Relaxed structures from a DFT study of the Ga vacancy at the Ga core of the 30° Shockley partial in GaP (F-43m)

They can include metastable forms and reference structures, such as a clean host or a free molecule. Learned potentials proposed many of the starting structures, and made any amorphous part.

The defect in the dipole's cell (Ga287P288, charge -2, net moment 1 μB), relaxed in r2SCAN:
575
Lattice="20.6184 -18.908 0.9328 19.5518 18.908 -0.8187 0 0 15.4207" pbc="T T T"
P 12.012 9.045 -0.342
Ga 27.629 9.822 -0.274
P 16.536 5.895 -0.173
Ga 25.45 6.67 -0.183
P 18.74 9.034 -0.157
P 25.414 9.028 -0.193
Ga 14.254 9.837 -0.231
P 14.272 12.205 -0.22
P 21.078 2.741 -0.053
Ga 16.602 3.537 -0.106
Ga 23.297 3.523 -0.072
P 23.23 5.885 -0.133
Ga 18.768 6.674 -0.138
Ga 20.969 9.815 -0.148
P 20.968 12.175 -0.121
Ga 16.515 12.983 -0.141
Ga 23.191 12.959 -0.144
P 16.57 15.344 -0.075
P 23.209 15.319 -0.076
Ga 14.632 0.392 0.048
Ga 18.81 16.138 -0.035
P 12.474 -0.446 0.115
Ga 21.203 0.382 0.057
Ga 25.82 -2.752 0.243
Ga 12.496 -2.813 0.268
P 28.163 -6.674 0.396
Ga 10.321 -6.063 0.448
P 30.408 -3.451 0.396
Ga 30.4 -5.825 0.487
P 10.348 -3.749 0.452
P 8.073 -6.743 0.573
Ga 5.865 -2.793 0.693
Ga 32.668 -2.686 0.795
P 5.901 -0.416 0.846
Ga 3.75 0.42 0.927
P 39.572 -0.399 1.029
Ga 37.352 0.398 1.045
P 32.825 -0.335 1.146
P 4.056 2.77 1.153
Ga 6.33 3.535 1.229
P 6.383 5.901 1.323
Ga 33.145 3.586 1.41
P 33.193 5.943 1.468
Ga 8.638 6.662 1.499
P 9.216 -0.607 1.619
P 10.988 2.696 1.619
P 30.929 2.89 1.596
Ga 28.762 6.726 1.613
P 28.744 9.074 1.639
Ga 10.892 9.862 1.561
Ga 13.217 3.527 1.733
P 13.163 5.891 1.659
P 26.563 5.897 1.74
Ga 15.401 6.68 1.738
P 15.384 9.044 1.709
Ga 24.306 9.812 1.743
P 17.734 2.748 1.847
Ga 26.63 3.529 1.784
P 19.891 5.889 1.8
Ga 22.117 6.669 1.794
P 22.083 9.029 1.778
Ga 17.62 9.825 1.765
P 17.631 12.188 1.788
P 24.297 12.169 1.767
Ga 19.863 12.972 1.814
P 28.852 -0.399 1.933
P 24.413 2.745 1.865
Ga 19.958 3.529 1.863
P 19.908 15.334 1.883
Ga 22.136 16.131 1.876
P 15.679 -0.401 2.02
P 22.318 -0.406 2.005
Ga 11.315 0.368 1.968
Ga 17.885 0.391 1.992
Ga 24.528 0.385 1.981
P 17.986 -16.144 2.093
Ga 20.211 -15.349 2.074
P 20.233 -3.545 2.116
Ga 15.786 -2.76 2.129
Ga 22.457 -2.763 2.123
P 20.287 -12.986 2.157
Ga 15.852 -12.188 2.21
Ga 22.518 -12.2 2.174
P 15.864 -9.829 2.241
P 22.544 -9.837 2.204
Ga 18.083 -9.047 2.2
P 18.065 -6.688 2.188
P 24.774 -6.693 2.227
Ga 20.288 -5.904 2.176
P 13.584 -3.567 2.209
P 26.97 -3.541 2.214
Ga 30.913 0.625 2.209
Ga 24.781 -9.054 2.251
Ga 13.618 -5.925 2.255
Ga 27.011 -5.898 2.297
Ga 9.198 -2.897 2.306
Ga 29.205 -2.707 2.254
P 29.277 -9.865 2.394
Ga 11.423 -9.084 2.365
P 11.414 -6.74 2.389
P 31.528 -6.668 2.446
Ga 6.964 -5.961 2.516
Ga 33.779 -5.903 2.636
P 6.976 -3.609 2.568
P 33.828 -3.541 2.703
Ga 7.21 0.378 2.657
Ga 36.091 -2.773 2.801
P 2.696 -0.406 2.843
Ga 0.499 0.403 2.88
P 36.315 -0.414 2.989
Ga 34.121 0.368 3.038
P 7.504 2.704 3.142
P 34.239 2.755 3.3
Ga 32.097 6.719 3.416
Ga 9.787 3.447 3.478
Ga 29.892 3.691 3.546
P 9.774 5.838 3.455
P 29.859 6.017 3.547
P 12.015 9.043 3.513
Ga 12.013 6.664 3.562
Ga 14.258 9.828 3.627
Ga 27.636 9.836 3.584
P 14.278 12.194 3.642
P 14.362 2.744 3.702
P 27.732 2.755 3.723
P 16.533 5.893 3.683
P 23.235 5.889 3.725
Ga 18.766 6.675 3.718
Ga 25.455 6.678 3.67
P 18.742 9.037 3.697
P 25.42 9.038 3.663
Ga 20.972 9.82 3.707
P 20.978 12.183 3.732
Ga 16.52 12.973 3.721
Ga 23.205 12.972 3.71
P 21.084 2.744 3.806
Ga 16.595 3.532 3.753
Ga 23.302 3.528 3.785
P 16.574 15.333 3.796
P 23.251 15.335 3.773
Ga 18.813 16.131 3.828
P 19.009 -0.399 3.93
P 25.614 -0.406 3.947
Ga 14.51 0.39 3.913
Ga 21.218 0.386 3.924
Ga 27.813 0.372 3.884
P 21.322 -16.139 3.993
Ga 16.892 -15.35 4.042
Ga 23.564 -15.344 4.017
Ga 19.115 -2.758 4.035
P 12.292 -0.419 3.976
P 16.957 -12.984 4.122
P 23.637 -12.982 4.103
Ga 19.178 -12.197 4.094
P 19.197 -9.833 4.126
Ga 21.424 -9.049 4.128
P 21.41 -6.689 4.113
Ga 16.951 -5.904 4.117
Ga 23.642 -5.908 4.14
P 16.902 -3.546 4.06
P 23.59 -3.55 4.074
Ga 12.446 -2.776 4.12
Ga 25.822 -2.758 4.109
Ga 25.882 -12.205 4.174
P 25.914 -9.836 4.191
Ga 14.756 -9.05 4.18
P 14.737 -6.694 4.174
P 28.171 -6.67 4.249
P 12.545 -9.844 4.268
Ga 28.159 -9.048 4.297
Ga 10.276 -5.918 4.302
Ga 30.413 -5.834 4.34
P 10.241 -3.547 4.3
P 30.438 -3.447 4.254
P 8.067 -6.72 4.432
Ga 5.931 -2.783 4.543
Ga 32.731 -2.736 4.641
P 6.137 -0.415 4.637
Ga 3.908 0.394 4.735
Ga 31.01 0.625 4.704
P 39.581 -0.408 4.911
P 33.07 -0.411 5.007
Ga 37.385 0.4 4.953
P 4.082 2.758 4.995
Ga 6.35 3.518 5.07
P 6.393 5.891 5.166
Ga 33.191 3.61 5.256
P 33.21 5.958 5.325
P 30.997 2.868 5.432
Ga 8.644 6.656 5.35
Ga 10.893 9.859 5.416
P 10.961 2.691 5.484
P 13.157 5.883 5.518
Ga 28.763 6.733 5.5
P 28.745 9.078 5.504
Ga 13.199 3.514 5.595
Ga 26.625 3.538 5.641
P 26.563 5.902 5.598
Ga 15.396 6.674 5.595
Ga 22.115 6.67 5.649
P 15.384 9.038 5.567
P 22.081 9.029 5.633
Ga 17.621 9.821 5.622
Ga 24.304 9.811 5.599
P 17.638 12.182 5.646
P 24.293 12.168 5.627
P 17.732 2.749 5.702
P 24.415 2.745 5.726
Ga 19.957 3.53 5.719
P 19.889 5.89 5.655
Ga 19.87 12.972 5.668
P 19.924 15.333 5.737
Ga 22.155 16.136 5.722
P 15.668 -0.399 5.841
P 29.092 -0.336 5.795
Ga 17.874 0.392 5.831
Ga 20.222 -15.344 5.934
P 22.328 -0.403 5.877
Ga 11.155 0.359 5.905
Ga 24.54 0.386 5.869
P 17.998 -16.14 5.954
P 20.291 -12.981 6.013
Ga 22.522 -12.192 6.03
P 18.067 -6.682 6.048
Ga 20.29 -5.9 6.035
P 13.567 -3.557 6.044
P 20.236 -3.541 5.977
Ga 15.771 -2.758 5.974
Ga 22.463 -2.76 5.986
Ga 15.87 -12.178 6.067
P 15.869 -9.821 6.101
P 22.55 -9.829 6.058
Ga 18.089 -9.041 6.059
Ga 24.788 -9.046 6.107
P 24.787 -6.682 6.082
Ga 13.611 -5.915 6.1
P 27.002 -3.52 6.067
Ga 29.242 -2.679 6.108
P 29.28 -9.869 6.248
Ga 11.421 -9.071 6.197
P 11.404 -6.724 6.198
Ga 27.028 -5.886 6.152
P 31.53 -6.669 6.304
Ga 9.169 -2.851 6.315
Ga 6.957 -5.956 6.384
Ga 33.785 -5.919 6.501
P 6.961 -3.613 6.455
P 33.836 -3.558 6.576
Ga 36.095 -2.772 6.671
P 2.763 -0.401 6.651
Ga 0.56 0.402 6.715
Ga 7.131 0.386 6.669
P 9.212 -0.581 6.76
P 36.307 -0.409 6.883
Ga 34.12 0.428 6.939
P 7.467 2.727 7.017
P 34.253 2.786 7.164
Ga 9.761 3.446 7.34
P 9.768 5.838 7.315
Ga 32.101 6.727 7.276
Ga 29.912 3.596 7.394
P 29.885 5.951 7.401
Ga 12.008 6.665 7.418
P 12.013 9.044 7.371
Ga 27.627 9.833 7.445
P 16.533 5.897 7.539
Ga 25.45 6.671 7.533
P 25.415 9.03 7.518
Ga 14.258 9.825 7.484
P 14.282 12.189 7.506
P 14.368 2.739 7.557
P 27.732 2.773 7.585
Ga 16.591 3.537 7.607
Ga 23.3 3.526 7.646
P 23.23 5.886 7.581
Ga 18.765 6.676 7.574
P 18.74 9.036 7.555
Ga 20.969 9.819 7.563
P 20.972 12.18 7.591
Ga 16.524 12.972 7.577
Ga 23.196 12.969 7.567
P 23.227 15.329 7.636
Ga 27.939 0.424 7.718
P 21.08 2.743 7.661
P 16.588 15.332 7.654
Ga 18.829 16.133 7.683
P 21.338 -16.139 7.846
P 12.404 -0.42 7.812
P 18.983 -0.396 7.787
P 25.719 -0.393 7.794
Ga 14.575 0.383 7.766
Ga 21.204 0.384 7.787
Ga 16.917 -15.343 7.908
Ga 23.58 -15.349 7.864
P 16.885 -3.538 7.914
P 23.612 -3.538 7.928
Ga 19.103 -2.754 7.89
P 16.966 -12.978 7.981
P 23.644 -12.985 7.951
Ga 19.187 -12.192 7.952
Ga 25.89 -12.213 8.022
P 19.205 -9.829 7.981
P 25.917 -9.841 8.044
Ga 14.749 -9.043 8.036
Ga 21.432 -9.044 7.984
P 14.722 -6.685 8.029
P 21.421 -6.682 7.967
Ga 16.941 -5.898 7.972
Ga 23.654 -5.899 7.995
Ga 12.455 -2.78 7.977
Ga 25.851 -2.751 7.969
P 12.53 -9.825 8.121
P 28.169 -6.673 8.107
P 30.424 -3.457 8.116
Ga 28.16 -9.052 8.151
Ga 10.311 -6.012 8.164
Ga 30.41 -5.844 8.201
P 10.306 -3.699 8.168
P 8.072 -6.733 8.288
Ga 5.889 -2.765 8.407
Ga 32.704 -2.761 8.499
P 5.969 -0.396 8.568
Ga 3.803 0.406 8.632
P 32.996 -0.41 8.832
P 39.637 -0.407 8.756
Ga 37.436 0.401 8.81
P 4.061 2.765 8.862
Ga 6.333 3.53 8.935
P 6.385 5.898 9.032
Ga 33.221 3.603 9.145
P 33.21 5.954 9.182
Ga 8.64 6.657 9.208
P 10.975 2.69 9.335
Ga 28.773 6.711 9.35
P 28.748 9.064 9.35
Ga 10.891 9.862 9.273
Ga 31.037 0.621 9.417
P 30.995 2.914 9.362
Ga 13.2 3.522 9.443
P 13.159 5.888 9.371
P 15.383 9.041 9.428
Ga 26.635 3.534 9.533
P 19.886 5.888 9.51
P 26.567 5.897 9.453
Ga 15.396 6.677 9.451
Ga 22.112 6.669 9.506
P 22.08 9.029 9.488
Ga 17.619 9.823 9.479
Ga 24.302 9.811 9.454
P 17.633 12.185 9.508
P 24.293 12.167 9.479
Ga 19.865 12.972 9.528
P 9.145 -0.59 9.579
P 17.725 2.747 9.557
P 24.423 2.743 9.577
Ga 19.951 3.529 9.573
P 19.916 15.333 9.604
Ga 22.146 16.133 9.589
P 15.645 -0.398 9.736
P 22.364 -0.398 9.714
Ga 11.237 0.352 9.707
Ga 17.857 0.39 9.705
Ga 24.595 0.385 9.72
P 18.009 -16.139 9.82
Ga 20.232 -15.346 9.79
P 20.242 -3.539 9.823
Ga 15.766 -2.756 9.84
Ga 22.469 -2.756 9.836
P 29.003 -0.376 9.753
P 20.297 -12.982 9.87
Ga 15.87 -12.179 9.926
Ga 22.528 -12.196 9.884
P 15.87 -9.822 9.95
P 22.553 -9.832 9.913
Ga 18.09 -9.04 9.911
P 18.07 -6.681 9.895
P 24.786 -6.683 9.937
Ga 20.294 -5.898 9.885
P 13.559 -3.552 9.916
P 27.001 -3.523 9.934
Ga 24.789 -9.048 9.961
Ga 13.606 -5.91 9.967
Ga 27.026 -5.888 10.013
Ga 29.259 -2.732 10.016
P 29.278 -9.869 10.106
Ga 11.418 -9.069 10.077
P 11.401 -6.721 10.101
Ga 9.175 -2.848 10.069
P 31.525 -6.667 10.168
Ga 6.957 -5.956 10.23
P 6.968 -3.612 10.29
Ga 33.777 -5.905 10.355
P 33.821 -3.55 10.436
Ga 36.082 -2.772 10.515
Ga 7.234 0.377 10.477
P 2.731 -0.405 10.562
Ga 0.53 0.399 10.614
P 36.306 -0.412 10.698
Ga 34.108 0.378 10.873
P 7.481 2.721 10.87
P 34.248 2.771 11.052
Ga 32.096 6.717 11.138
Ga 9.764 3.441 11.184
P 9.771 5.835 11.171
P 12.012 9.044 11.227
P 29.877 5.962 11.259
Ga 12.008 6.663 11.273
Ga 14.252 9.835 11.342
Ga 27.637 9.83 11.293
P 14.351 2.738 11.413
Ga 29.925 3.615 11.41
P 16.528 5.889 11.395
P 23.234 5.888 11.431
Ga 18.762 6.672 11.43
Ga 25.454 6.677 11.386
P 18.739 9.033 11.41
P 25.419 9.036 11.37
Ga 20.969 9.818 11.419
P 14.269 12.202 11.364
P 20.976 12.18 11.445
Ga 16.511 12.98 11.435
Ga 23.202 12.969 11.422
P 21.082 2.743 11.509
P 27.737 2.758 11.454
Ga 16.586 3.527 11.464
Ga 23.301 3.527 11.495
P 16.559 15.34 11.515
P 23.245 15.332 11.493
Ga 18.8 16.133 11.54
P 19.01 -0.4 11.623
Ga 14.483 0.383 11.646
Ga 21.221 0.385 11.617
P 21.328 -16.14 11.713
Ga 23.569 -15.346 11.727
Ga 19.115 -2.758 11.739
P 12.254 -0.417 11.734
P 25.726 -0.387 11.667
Ga 16.895 -15.345 11.769
P 16.964 -12.979 11.838
P 23.639 -12.983 11.814
Ga 19.183 -12.193 11.806
P 19.201 -9.829 11.835
Ga 21.429 -9.045 11.837
P 21.417 -6.684 11.82
Ga 16.951 -5.904 11.824
P 16.901 -3.547 11.762
P 23.605 -3.54 11.781
Ga 12.436 -2.77 11.843
Ga 25.842 -2.743 11.836
Ga 27.975 0.403 11.779
Ga 25.882 -12.204 11.88
P 25.913 -9.837 11.902
Ga 14.756 -9.05 11.889
P 14.737 -6.694 11.876
Ga 23.65 -5.9 11.851
P 12.544 -9.846 11.969
Ga 28.156 -9.047 12.007
P 28.166 -6.673 11.965
Ga 10.271 -5.915 12.033
P 10.231 -3.543 12.05
P 30.431 -3.449 12.003
P 8.065 -6.726 12.14
Ga 30.401 -5.819 12.061
Ga 5.924 -2.79 12.257
Ga 32.713 -2.603 12.334
P 6.112 -0.421 12.406
P 32.666 -0.268 12.547
Ga 3.895 0.396 12.482
P 39.554 -0.405 12.624
Ga 37.341 0.391 12.682
P 4.076 2.762 12.714
Ga 6.337 3.538 12.781
P 6.387 5.903 12.883
Ga 33.063 3.604 12.989
P 33.202 5.957 13.038
Ga 8.64 6.663 13.059
Ga 10.891 9.867 13.127
P 30.987 2.625 13.173
P 10.939 2.669 13.208
P 13.149 5.873 13.229
Ga 28.772 6.717 13.205
P 28.747 9.066 13.204
Ga 13.19 3.501 13.306
P 26.562 5.902 13.305
Ga 15.39 6.668 13.306
P 15.379 9.034 13.278
P 22.08 9.026 13.342
Ga 17.617 9.819 13.332
Ga 24.303 9.806 13.308
P 24.29 12.162 13.338
P 17.735 2.746 13.407
P 24.406 2.741 13.428
Ga 19.958 3.528 13.424
Ga 26.618 3.538 13.371
P 19.89 5.887 13.363
Ga 22.116 6.667 13.358
P 17.631 12.181 13.356
Ga 19.863 12.969 13.378
P 19.911 15.331 13.448
Ga 22.138 16.134 13.433
P 15.688 -0.406 13.542
Ga 17.889 0.39 13.53
Ga 24.537 0.378 13.548
Ga 20.212 -15.348 13.649
P 22.323 -0.406 13.563
P 29.259 -0.261 13.631
P 17.989 -16.146 13.677
P 20.287 -12.984 13.726
Ga 22.517 -12.196 13.74
Ga 20.29 -5.902 13.741
P 13.582 -3.57 13.746
P 20.235 -3.544 13.68
Ga 15.784 -2.765 13.682
Ga 22.46 -2.762 13.688
Ga 11.174 0.352 13.725
Ga 15.856 -12.181 13.779
P 15.869 -9.823 13.808
P 22.545 -9.834 13.769
Ga 24.782 -9.051 13.817
Ga 18.087 -9.042 13.767
P 18.068 -6.684 13.754
P 24.779 -6.689 13.793
Ga 13.619 -5.927 13.809
P 26.994 -3.529 13.784
Ga 29.204 -2.583 13.829
Ga 11.423 -9.09 13.905
P 11.415 -6.746 13.904
Ga 27.016 -5.884 13.864
P 29.278 -9.865 13.959
P 31.522 -6.664 14.017
Ga 6.955 -5.974 14.091
Ga 9.163 -2.894 14.08
Ga 33.761 -5.87 14.205
P 6.95 -3.627 14.17
P 33.793 -3.504 14.276
Ga 36.049 -2.741 14.373
P 2.724 -0.402 14.373
Ga 0.525 0.401 14.427
Ga 7.069 0.401 14.417
Ga 33.841 0.425 14.525
P 36.13 -0.374 14.559
P 7.457 2.734 14.729
P 9.152 -0.6 14.766
P 34.198 2.777 14.863
Ga 29.923 3.568 15.012
P 9.764 5.845 15.027
Ga 32.079 6.718 14.98
Ga 9.756 3.458 15.054
P 29.869 5.939 15.109
Ga 12.008 6.666 15.128
Ga 27.85 0.365 15.336
P 14.377 2.74 15.265
P 27.722 2.75 15.283
P 18.989 -0.4 15.487
P 25.632 -0.403 15.494
P 21.329 -16.141 15.559
Ga 16.861 -15.356 15.612
Ga 23.569 -15.345 15.576
P 23.589 -3.551 15.637
P 16.894 -3.545 15.622
Ga 19.109 -2.758 15.596
P 16.95 -12.988 15.69
P 23.637 -12.983 15.664
Ga 19.17 -12.201 15.661
Ga 25.883 -12.209 15.735
P 19.196 -9.837 15.691
Ga 14.747 -9.052 15.745
Ga 21.422 -9.052 15.693
P 14.73 -6.694 15.737
P 21.41 -6.691 15.677
Ga 16.946 -5.905 15.681
Ga 23.641 -5.908 15.704
P 12.53 -9.834 15.831
P 25.912 -9.84 15.757
Ga 28.155 -9.048 15.861
